Computed values

Ru(EtCp) adsorbed on Ru(10-15) precovered with 11.8 O per nm², 1.35 nm² cell / rev-vdW-DF2 (remark: this method missed its lab check on clean surfaces; an adsorbate's ring lies on the surface, and has nearly left its metal; the search may have missed a lower arrangement of the layer; it binds differently on the clean surface) / change in adsorption energy from the clean surface (positive if weaker) 1.59 eV
TaF5 adsorbed on the N(CH3)2-precovered Si-terminated TaSi2(10-12) surface (3.9 N(CH3)2/nm²), 1.53 nm² cell / rev-vdW-DF2 (remark: this method missed its lab check on clean surfaces; it binds differently on the clean surface) / change in adsorption energy from the clean surface (positive if weaker) 0.39 eV
N2O adsorbed on Ir(111) precovered with 2.5 Me-amd per nm², 1.61 nm² cell, Me-amd: N,N'-dimethylacetamidinate / RPBE//rev-vdW-DF2 (remark: the same calculation in rev-vdW-DF2 missed its lab check on clean surfaces; the clean surface's cell may differ in width) / change in adsorption energy from the clean surface (positive if weaker) -0.31 eV
SiH3Cl adsorbed on the CH3-precovered Si-terminated NbSi2(10-12) surface (7.8 CH3/nm²), 1.53 nm² cell / rev-vdW-DF2 (remark: this method missed its lab check on clean surfaces; the surface itself rearranges; the layer rearranges into a higher form than its reference, and a lower one may exist; an adsorbed state may be short-lived; may include a further rebuilding of the surface) / change in adsorption energy from the clean surface (positive if weaker) 0.67 eV
PtF6 on PtSi(011) (axes b < a < c), Si termination, precovered with 5.7 Cl per nm², 1.58 nm² cell / rev-vdW-DF2 (remark: this method missed its lab check on clean surfaces; the surface itself rearranges; the layer rearranges into a higher form than its reference, and a lower one may exist; an adsorbed state may be short-lived; it may split as it lands) / change in adsorption energy from the clean surface (positive if weaker) 2.18 eV
H adatom on Cp-covered Rh(211) (1.7 Cp nm⁻²), 1.78 nm² cell / RPBE//rev-vdW-DF2 (remark: the same calculation in rev-vdW-DF2 missed its lab check on clean surfaces; the search may have missed a lower arrangement of the layer; the clean surface's cell may differ in width) / change in adsorption energy from the clean surface (positive if weaker) -0.03 eV
Si3H8 adsorbed on Si-terminated IrSi(011) (axes b < a < c) precovered with 7.6 Cl per nm², 1.57 nm² cell / r2SCAN+rVV10//rev-vdW-DF2 (remark: the same calculation in rev-vdW-DF2 missed its lab check on clean surfaces; an adsorbed state may be short-lived; it may split as it lands; it binds differently on the clean surface) / change in adsorption energy from the clean surface (positive if weaker) 0.35 eV
AlH(CH3)2 adsorbed on Al-terminated θ-CuAl2(001) precovered with 1.1 iPr-amd per nm², 1.83 nm² cell, iPr-amd: N,N'-diisopropylacetamidinate / r2SCAN+rVV10//rev-vdW-DF2 (remark: the same calculation in rev-vdW-DF2 missed its lab check on clean surfaces; the clean surface's cell may differ in width) / change in adsorption energy from the clean surface (positive if weaker) -0.03 eV
WBr5 on Si-terminated tetragonal WSi2(112) with 6.4 preadsorbed Cl atoms per nm², 1.24 nm² cell / r2SCAN+rVV10//rev-vdW-DF2 (remark: the same calculation in rev-vdW-DF2 missed its lab check on clean surfaces; the surface itself rearranges; the layer rearranges into a higher form than its reference, and a lower one may exist; the layer has a lower arrangement that the search missed; may include a further rebuilding of the surface; it binds differently on the clean surface) / change in adsorption energy from the clean surface (positive if weaker) 2.99 eV
HCHO on EtCp-precovered Mo(110) (2.3 EtCp/nm²), 1.75 nm² cell / optB88-vdW//rev-vdW-DF2 (remark: the same calculation in rev-vdW-DF2 missed its lab check on clean surfaces; the clean surface's cell may differ in width) / change in adsorption energy from the clean surface (positive if weaker) 0.02 eV
SiHCl2 adsorbed at Co/Si-terminated CoSi(100) with 0.6 nm⁻² of pre-adsorbed iPr-dad, 1.56 nm² cell, iPr-dad: 1,4-diisopropyl-1,4-diazabutadiene / optB88-vdW//rev-vdW-DF2 (remark: the same calculation in rev-vdW-DF2 missed its lab check on clean surfaces; the clean surface's cell may differ in width) / change in adsorption energy from the clean surface (positive if weaker) -0.15 eV
adsorbed H2 on Al3Sc(111) (mixed Al/Sc termination, I precoverage 6.0 nm⁻²), 1.16 nm² cell / optB88-vdW//rev-vdW-DF2 (remark: the same calculation in rev-vdW-DF2 missed its lab check on clean surfaces; it binds differently on the clean surface) / change in adsorption energy from the clean surface (positive if weaker) 0.20 eV
Al(CH3CH(CH2)CH3)3 adsorbed on Al/Ni-terminated NiAl(110) precovered with 1.8 dmap per nm², 1.64 nm² cell, dmap: 1-dimethylamino-2-propoxide / r2SCAN+rVV10//rev-vdW-DF2 (remark: the same calculation in rev-vdW-DF2 missed its lab check on clean surfaces; an adsorbed state may be short-lived; the clean surface was searched harder than the layer; it binds differently on the clean surface) / change in adsorption energy from the clean surface (positive if weaker) 0.65 eV
atomic Cl adsorbed on Ni/Si-terminated NiSi(111) precovered with 1.3 iPr-amd per nm², 1.54 nm² cell, iPr-amd: N,N'-diisopropylacetamidinate / optB88-vdW//rev-vdW-DF2 (remark: the same calculation in rev-vdW-DF2 missed its lab check on clean surfaces; the clean surface's cell may differ in width) / change in adsorption energy from the clean surface (positive if weaker) -0.05 eV
SiH4 on silicon-terminated CoSi2(111) with a pre-existing acetylacetonate (acac) coverage of 3.4 per nm², 1.49 nm² cell, acac: acetylacetonate / RPBE//rev-vdW-DF2 (remark: the same calculation in rev-vdW-DF2 missed its lab check on clean surfaces; the surface itself rearranges; the layer rearranges into a lower form than its reference; the layer has a lower arrangement that the search missed; the clean surface's cell may differ in width) / change in adsorption energy from the clean surface (positive if weaker) 0.00 eV
AlH(CH3)2 adsorbed on Al/Ir-terminated IrAl(110) precovered with 3.9 Al per nm², 1.02 nm² cell / RPBE//rev-vdW-DF2 (remark: the same calculation in rev-vdW-DF2 missed its lab check on clean surfaces; it may split as it lands; a bond is so stretched that an adsorbate may be little more than its pieces; the clean surface was searched harder than the layer) / change in adsorption energy from the clean surface (positive if weaker) 0.66 eV